Computed values

decomposition of surface-bound CH3OH to surface-bound CH3O and H on Mo(321) with 9.0 coadsorbed CO per nm², 1.11 nm² cell / harmonic transition-state theory on r2SCAN+rVV10//rev-vdW-DF2 (remark: the same calculation in rev-vdW-DF2 missed its lab check on clean surfaces' barriers; the layer has a lower arrangement that the search missed; the layer rearranges into a higher form than its reference, and a lower one may exist; the search may have missed a lower arrangement of the layer; any barrier to entering the layer is left out) / log10 of the reaction probability per collision from the gas (300 °C, if the layer doesn't block it) -0.1